Simulation summary

Formula  Space group  Method  Result
C$_{5}$H$_{10}$Cl$_{2}$O$_{2}$  #9  r²SCAN with spin–orbit coupling  spin splitting ΔE$_{VB}$ 0.00 meV; spin-orbit-induced spin splitting in the conduction band 1 meV
GaNbO$_{4}$  #109  r²SCAN with spin–orbit coupling  spin splitting ΔE$_{VB}$ 0.00 meV; spin-orbit-induced spin splitting in the conduction band 0.00 meV; conduction-band spin-splitting constant α 0.08 eV Å
Mg$_{2}$ZnAs$_{2}$  #72  r²SCAN with spin–orbit coupling  spin splitting ΔE$_{VB}$ 0.00 meV; linear spin-splitting coefficient for holes 0.00 eV Å; spin-orbit-induced spin splitting in the conduction band 0.00 meV; conduction-band spin-splitting constant α 0.00 eV Å
C16H15AgN4O3S  P-1  r²SCAN with spin–orbit coupling  spin splitting ΔE$_{VB}$ 0.00 meV; linear spin-splitting coefficient for holes 0.00 eV Å; spin-orbit-induced spin splitting in the conduction band 0.00 meV; conduction-band spin-splitting constant α 0.00 eV Å
CaHfTeO$_{6}$  #163  r²SCAN with spin–orbit coupling  spin splitting ΔE$_{VB}$ 0.00 meV; linear spin-splitting coefficient for holes 0.00 eV Å; spin-orbit-induced spin splitting in the conduction band 0.00 meV; conduction-band spin-splitting constant α 0.00 eV Å
BaMgSiSe$_{4}$  #11  r²SCAN with spin–orbit coupling  spin splitting ΔE$_{VB}$ 0.00 meV; linear spin-splitting coefficient for holes 0.00 eV Å; spin-orbit-induced spin splitting in the conduction band 0.00 meV; conduction-band spin-splitting constant α 0.00 eV Å
Al(SH)S  #36  r²SCAN with spin–orbit coupling  spin splitting ΔE$_{VB}$ 0.00 meV; spin-orbit-induced spin splitting in the conduction band 0.00 meV
Mg$_{2}$(PO$_{4}$)(OH)·3H$_{2}$O  #14  r²SCAN with spin–orbit coupling  spin splitting ΔE$_{VB}$ 0.00 meV; linear spin-splitting coefficient for holes 0.00 eV Å; spin-orbit-induced spin splitting in the conduction band 0.00 meV; conduction-band spin-splitting constant α 0.00 eV Å
C10H4S4  C2221  r²SCAN with spin–orbit coupling  spin splitting ΔE$_{VB}$ 1 meV; spin-orbit-induced spin splitting in the conduction band 1 meV
C$_{14}$H$_{8}$Cl$_{2}$O$_{2}$  #13  r²SCAN with spin–orbit coupling  spin splitting ΔE$_{VB}$ 0.00 meV; linear spin-splitting coefficient for holes 0.00 eV Å; spin-orbit-induced spin splitting in the conduction band 0.00 meV; conduction-band spin-splitting constant α 0.00 eV Å
TlSrBr$_{2}$Cl  #63  r²SCAN with spin–orbit coupling  spin splitting ΔE$_{VB}$ 0.00 meV; linear spin-splitting coefficient for holes 0.00 eV Å; spin-orbit-induced spin splitting in the conduction band 0.00 meV; conduction-band spin-splitting constant α 0.00 eV Å
NaPH$_{2}$Se$_{2}$  #12  r²SCAN with spin–orbit coupling  spin splitting ΔE$_{VB}$ 0.00 meV; linear spin-splitting coefficient for holes 0.00 eV Å; spin-orbit-induced spin splitting in the conduction band 0.00 meV; conduction-band spin-splitting constant α 0.00 eV Å